r2SCAN gives an O atom (bonded to 2 Ga and 1 Zn; 3.39 Å from the defect) at an O vacancy (charge +2; the missing O was bonded to 1 In and 2 Zn; nearest metals In at 2.2 Å, Zn at 2.4 Å, Zn at 2.5 Å, Ga at 2.7 Å and Ga at 2.8 Å) in glassy InGaZnO4 (remark: not checked against measurements; a learned potential made the glass; without the cell's charged background, about 0.2 eV higher per unit of positive charge; with the core hole its sign may differ) an initial-state O 1s core-level binding energy shift relative to the O average in the defect-free film of 0.37 eV and an O 1s BE shift (initial state only, same atom, defective minus pristine) of 0.42 eV.